{"formula": "Ba3InN", "sg": "C2/m", "xc": "r2SCAN+rVV10", "density [g/cm³]": 5.10, "cohesive energy [eV/atom]": 3.46, "states at Fermi level [per eV per atom]": 0.408}